Simulation summary

Within PBEsol ΔSCF on HSE06 geometries, a Zr atom (bonded to 6 O at 1.99 to 2.79 Å and 1 Cl at 2.50 Å; bonded to the added Cl; 1.5 Å into the orthorhombic Hf0.5Zr0.5O2 from the interface) at an O vacancy with added Cl (charge +1; 0.1 Å into the amorphous SiO2 from the interface) in a stack of orthorhombic Hf0.5Zr0.5O2(100) on amorphous SiO2 (remark: atoms' shifts narrowly missed their lab check; one small model of the interface; the alloy is an ordered stand-in) is found to have a core-level Zr 3d binding-energy shift (relative to the same atom without the defect) of 0.04 eV, an initial-state part of the Zr 3d shift (relative to the same atom without the defect) of 0.09 eV and a final-state (screening) part of the Zr 3d shift (relative to the same atom without the defect) of -0.05 eV.